DFT results

Formula & Case & Method & Remark & Result \\
\hline
SiO$_{2}$/Si(111) & O atom (bonded to 2 Si at 1.63 to 1.65 Å with an angle of 141°; 4.1 Å from the defect's centre; 0.8 Å into the amorphous SiO2 from the interface) at a Si dangling bond (backed by three Si, a centre of the Pb family) (charge +1; 1.3 Å into the Si from the interface) in a stack & r2SCAN ΔSCF on HSE06 geometries & atoms' shifts narrowly missed their lab check; one small model of the interface; a final state kept from drawing electrons into an empty level & core-level O 1s binding-energy shift (relative to the mean line inside the amorphous SiO2 without the defect) -0.72 eV \\
low-density a-InGaZnO$_{4}$ model with ρ = 5.24 g·cm⁻³ & O atom (neighbours In at 2.05 Å (which has 4 O), In at 2.08 Å (5 O), In at 2.13 Å (6 O)), defect-free, quenched sample 8 & LAK ΔSCF on r2SCAN geometries & not checked against measurements; a learned potential made the glass & core-level O 1s binding-energy shift (relative to its element's mean in the defect-free film) -0.20 eV \\
monoclinic-phase (001) HfO$_{2}$ on top of a-SiO$_{2}$ & O atom (bonded to 1 H at 0.97 Å and 2 Hf at 2.12 to 2.15 Å; bonded to the added H; 0.6 Å into the monoclinic HfO2 from the interface) at an O vacancy with added 2 H (charge +2; 0.9 Å into the monoclinic HfO2 from the interface) in a stack & r2SCAN ΔSCF on HSE06 geometries & atoms' shifts narrowly missed their lab check; one small model of the interface & core-level O 1s binding-energy shift (relative to the same atom without the defect) 3.05 eV \\
amorphous ternary oxide containing indium and gallium in a mole ratio of 1 to 5 & O atom (neighbours Ga at 1.84 Å (which has 4 O), Ga at 1.88 Å (3 O), In at 2.14 Å (5 O); 2.81 Å from the defect) at interstitial H (charge -1; as H on metal; nearest metals Ga at 1.5 Å, Ga at 2.8 Å, Ga at 3.1 Å, Ga at 3.3 Å and In at 3.4 Å) & LAK ΔSCF on r2SCAN geometries & not checked against measurements; a learned potential made the glass; usually not the lowest form at this charge; without the cell's charged background, about 0.2 eV higher per unit of positive charge & core-level O 1s binding-energy shift (relative to its element's mean in the defect-free film) -0.08 eV \\
non-crystalline SiO$_{2}$ carrying 4.1 OH per nm² of surface & O atom (in C4H11O3Si; bonded to C and Si) of the adsorbed product of the step O-Si(OEt)3* + H2O → O-Si(OH)(OEt)2* + EtOH (earlier: Si(OEt)4 binds at O-H and loses OEt as EtOH), coverage 0.69 per nm² & PBEsol ΔSCF on r2SCAN+rVV10 geometries & not checked against measurements; one small patch, and a learned potential made the glass; the surface is metastable, as it has a lower form; the product may have lower forms & core-level O 1s binding-energy shift (relative to O bonded to C and Si in gaseous Si(OEt)4) 0.20 eV \\
amorphous In-Ga-Zn oxide (In:Ga:Zn = 4:2:3) & O atom (neighbours Ga at 1.86 Å (which has 4 O), Ga at 1.90 Å (4 O), In at 2.18 Å (5 O); 2.46 Å from the defect) at an O vacancy (charge 0; the missing O was bonded to 3 In; nearest metals In at 1.6 Å, In at 2.0 Å, In at 2.2 Å, Ga at 3.0 Å and Zn at 3.2 Å) & HSE06 ΔSCF on r2SCAN geometries & not checked against measurements; a learned potential made the glass & core-level O 1s binding-energy shift (relative to its element's mean in the defect-free film) 0.36 eV \\
pristine CoSi$_{2}$(111) terminated by a complete Si–Co–Si triple layer & O atom (bonded to C, and to Si of the surface) of intact adsorbed EtCOOH, coverage 0.91 per nm² & RPBE ΔSCF on r2SCAN+rVV10 geometries & not checked against measurements; at best metastable, as a reacted form is lower & core-level O 1s binding-energy shift (relative to O bonded to C in gaseous EtCOOH, after adding the adsorbate-free surface's work function) 0.10 eV \\
amorphous Al2O3 on SnO(001) & O atom (bonded to 3 Al at 1.84 to 1.88 Å; 6.1 Å into the amorphous Al2O3 from the interface) in a stack & r2SCAN ΔSCF on HSE06+D3(BJ) geometries & atoms' shifts narrowly missed their lab check; one small model of the interface; includes this model's interface dipole & core-level O 1s binding-energy shift (relative to the mean line inside the SnO) 1.01 eV \\
clean (111) surface of copper & O atom (bonded to H and C, and to Cu of the surface) of intact adsorbed iPrOH, coverage 1.14 per nm² & r2SCAN ΔSCF on r2SCAN+rVV10 geometries & not checked against measurements & core-level O 1s binding-energy shift (relative to O bonded to H and C in gaseous iPrOH, after adding the adsorbate-free surface's work function) -0.95 eV; initial-state part of the O 1s shift (relative to O bonded to H and C in gaseous iPrOH, after adding the adsorbate-free surface's work function) 2.02 eV; final-state (screening) part of the O 1s shift (relative to O bonded to H and C in gaseous iPrOH, after adding the adsorbate-free surface's work function) -2.97 eV \\
amorphous In-Ga oxide (In:Ga = 3:1) & O atom (neighbours In at 2.12 Å (which has 5 O), In at 2.16 Å (5 O), In at 2.27 Å (5 O), In at 2.34 Å (4 O); 3.14 Å from the defect) at an O vacancy holding one H (charge -1; as H on metal; the missing O was bonded to 4 In; nearest metals Ga at 1.6 Å, In at 2.2 Å, In at 2.3 Å, In at 2.6 Å and In at 3.7 Å) & r2SCAN ΔSCF & not checked against measurements; a learned potential made the glass; it may ionize in a larger cell; metals trap two of the electrons, and in HSE06 such forms are almost never as stable as charge +1; without the cell's charged background, about 0.2 eV higher per unit of positive charge & core-level O 1s binding-energy shift (relative to its element's mean in the defect-free film) 0.08 eV \\
amorphous In-Ga-Zn oxide (In:Ga:Zn = 3:1:2) & O atom (of a hydroxyl; neighbours In at 2.21 Å (which has 6 O), In at 2.21 Å (5 O), In at 2.21 Å (6 O); H at 0.999 Å; 1.0 Å from the defect) at interstitial H (charge +1; as a hydroxyl; nearest metals Ga at 2.4 Å, In at 2.6 Å, In at 2.6 Å, Zn at 2.7 Å and In at 2.8 Å) & HSE06 ΔSCF on r2SCAN geometries & a learned potential made the glass; without the cell's charged background, about 0.2 eV higher per unit of positive charge & core-level O 1s binding-energy shift (relative to its element's mean in the defect-free film) 1.25 eV \\
amorphous ternary oxide containing indium and zinc in a mole ratio of 1 to 2 & O atom (of a hydroxyl; neighbours Zn at 2.04 Å (which has 4 O), Zn at 2.06 Å (3 O), Zn at 2.10 Å (5 O); H at 0.970 Å; 0.97 Å from the defect) at interstitial H (charge -1; as a hydroxyl; nearest metals Zn at 2.5 Å, Zn at 2.5 Å, Zn at 2.6 Å, Zn at 2.6 Å and In at 2.7 Å) & r2SCAN ΔSCF & a learned potential made the glass; it may ionize in a larger cell; metals trap two of the electrons, and in HSE06 such forms are almost never as stable as charge +1; without the cell's charged background, about 0.2 eV higher per unit of positive charge & core-level O 1s binding-energy shift (relative to its element's mean in the defect-free film) 1.44 eV \\
clean (111) surface of iridium & O atom (bonded to C, and to Ir of the surface; accepting an H bond from O) of intact adsorbed hexafluoroacetylacetone (enol), coverage 0.98 per nm² & RPBE ΔSCF on r2SCAN+rVV10 geometries & not checked against measurements & core-level O 1s binding-energy shift (relative to O bonded to C in gaseous Hhfac, after adding the adsorbate-free surface's work function) -2.90 eV \\
Al$_{2}$O$_{3}$ on (0001) GaN & O atom (bonded to 3 Al at 1.71 to 1.93 Å; 3.0 Å from the defect's centre; 2.9 Å into the amorphous Al2O3 from the interface at the N face (000-1) of GaN) at interstitial H (charge -1; 5.0 Å into the amorphous Al2O3 from the interface at the N face (000-1) of GaN) in a stack & HSE06 ΔSCF & atoms' shifts narrowly missed their lab check; one small model of the interface; the glass has partly ordered & core-level O 1s binding-energy shift (relative to the mean line inside the amorphous Al2O3 without the defect) -0.23 eV \\
adsorbate-free cubic-phase TaN(100) with structural distortion & O atom (in C3H5O2; bonded to C, and to Ta of the surface; one of 2 alike) of reacted EtCOOH (split into C3H5O2 (on Ta) and H (on Ta)), coverage 0.65 per nm² & r2SCAN ΔSCF on r2SCAN+rVV10 geometries & not checked against measurements; the thin slab distorts; the surface is metastable, as it has a lower form; the slab is probably too thin, so it may be 0.4 eV off; other products may be lower & core-level O 1s binding-energy shift (relative to O bonded to C in gaseous EtCOOH, after adding the adsorbate-free surface's work function) -2.26 eV; initial-state part of the O 1s shift (relative to O bonded to C in gaseous EtCOOH, after adding the adsorbate-free surface's work function) 0.75 eV; final-state (screening) part of the O 1s shift (relative to O bonded to C in gaseous EtCOOH, after adding the adsorbate-free surface's work function) -3.01 eV \\
TiN(001)/a-HfO$_{2}$/TiN(001) (+5.2 O/nm²) & O atom (bonded to 3 Hf at 2.04 to 2.18 Å; 2.5 Å from the defect's centre; 4.4 Å into the amorphous HfO2 from the electrode's outer plane) at interstitial O (4.3 Å into the amorphous HfO2 from the electrode's outer plane) in a stack & PBEsol ΔSCF on r2SCAN geometries & atoms' shifts narrowly missed their lab check; one small model of the interface; the stack has a lower, rebuilt form; includes a wider rearrangement of the stack; atoms move off their sites; the shift's zero is unsure by a few tenths of an eV & core-level O 1s binding-energy shift (relative to the mean line 3 to 5.5 Å from the metal in the amorphous HfO2 without the defect) -0.32 eV; initial-state part of the O 1s shift (relative to the mean line 3 to 5.5 Å from the metal in the amorphous HfO2 without the defect) -0.32 eV; final-state (screening) part of the O 1s shift (relative to the mean line 3 to 5.5 Å from the metal in the amorphous HfO2 without the defect) 0.00 eV \\